Simulation summary

With DFT (PBEsol), we obtain for PbGe (space group #156) a density of states within about 0.2 eV of the Fermi energy of 0.431 states/eV per atom.
Calculations on RuCo2GeSi2 (space group #99) with DFT (PBEsol) yield a formation energy from the elements of -0.42 eV atom⁻¹.